| Compound | Symmetry | Case | Functional | Remark | Enthalpy difference with respect to the Cmce structure [meV/atom] |
|---|---|---|---|---|---|
| orthorhombic As | Imma | at 2 GPa | r2SCAN+rVV10 | doubtful: it includes the strain energy of another functional's geometry | -23.55 |